Task: estimate the DFT-r2SCAN result for the neutral Y vacancy (VY) in HfAgYS4 [Imma, No. 74] (28-atom cell) (remark: doubtful: the moment doesn't fit the electron count, so bands are partly filled on this k-mesh).
Answer: net magnetic moment of the simulation cell (spin only) 0.556 μ_B and highest spin moment of any atom 0.079 μ_B

Task: estimate the DFT-PBEsol result for a neutral Co-on-V antisite in V2CoNiSi2 [P-4m2] (24-atom cell) (remark: doubtful).
Answer: net magnetic moment of the simulation cell (spin only) 2.231 μ_B and highest spin moment of any atom 1.590 μ_B

Task: estimate the r2SCAN+rVV10 result for the neutral K vacancy (VK) (next to 4 F and 2 H) in K3H2F [I4/mmm, No. 139] (30-atom cell).
Answer: net magnetic moment of the simulation cell (spin only) 1 μ_B and highest spin moment of any atom 0.181 μ_B

Q: What does DFT-PBEsol give for Cu substituting for Mo in scheelite-type SrMoO4 [I41/a] (1 in 4) (remark: doubtful: it relaxed to a cell whose proportions differ from the given one's by over 8%)?
A: The net magnetic moment of the simulation cell (spin only) is 4.999 μ_B and the highest spin moment of any atom is 1.059 μ_B.

Task: estimate the r2SCAN+rVV10 result for C substituting for N (next to 4 In) in In4GaAlN6 [R3] (1 in 12).
Answer: net magnetic moment of the simulation cell (spin only) 0.997 μ_B and highest spin moment of any atom 0.404 μ_B

Task: estimate the DFT-r2SCAN result for substitutional Ag on the Zn site (AgZn) in ZnO [P3m1, No. 156] (1 in 18).
Answer: net magnetic moment of the simulation cell (spin only) 1 μ_B and highest spin moment of any atom 0.266 μ_B

Q: What does vdW-DF2 give for substitutional P on the Se site (PSe) in Cd2Cs2OSe2 [C2/m, No. 12] (1 in 8)?
A: The net magnetic moment of the simulation cell (spin only) is 1.001 μ_B and the highest spin moment of any atom is 0.266 μ_B.

Q: What does DFT-PBEsol give for the neutral Na vacancy (VNa) in HgNaCsTe2 [C2/m, No. 12] (30-atom cell) (remark: doubtful: the moment doesn't fit the electron count, so bands are partly filled on this k-mesh)?
A: The net magnetic moment of the simulation cell (spin only) is 0.887 μ_B and the highest spin moment of any atom is 0.105 μ_B.

Task: estimate the DD-RSH-CAM result for substitutional P on the O site (PO) in delafossite CuYO2 [R-3m, No. 166] (1 in 26).
Answer: net magnetic moment of the simulation cell (spin only) 1 μ_B and highest spin moment of any atom 0.315 μ_B

Task: estimate the DFT-PBEsol result for substitutional P on the O site (PO) (next to 2 Ca and 3 In) in In2CaO4 [Cmcm, No. 63] (1 in 16).
Answer: net magnetic moment of the simulation cell (spin only) 1 μ_B and highest spin moment of any atom 0.364 μ_B

Q: What does DFT-PBEsol give for the neutral Mn vacancy (VMn) in Mn2Rb3Br7 [I4/mmm, No. 139] (24-atom cell) (remark: not the ground state)?
A: The net magnetic moment of the simulation cell (spin only) is 13 μ_B and the highest spin moment of any atom is 4.106 μ_B.

Q: What does r2SCAN+D3(BJ)-ATM give for Na substituting for Nb in wolframite-type ScNbO4 [P2/c] (1 in 4)?
A: The net magnetic moment of the simulation cell (spin only) is 4 μ_B and the highest spin moment of any atom is 0.804 μ_B.